First-principles data

At the r2SCAN level, an Al atom (bonded to 1 O at 1.92 Å, 1 C at 2.05 Å and 4 Ti at 2.76 to 3.00 Å; bonded to the added C; in the electrode's outer plane) at interstitial C (0.5 Å outside the electrode's outer plane) in a stack of (001)-oriented monoclinic HfO2 between (001)-oriented Ti3AlC electrodes (remark: one small model of the interface; the stack's own moments are left out) shows a ground-state QTAIM charge of Al of 0.65 e.